Pt5Al in P4/mmm, (110) surface, 7.9 Å film by HSE06 (remark: doubtful) => density of states within about 0.2 eV of the Fermi level 0.529 states/eV per atom
monoclinic Pb$_{3}$CdSeTe$_{3}$ in Cm, No. 8, (010) surface plane, 11.0 Å thick film by HISS => calculated band gap 1.1 eV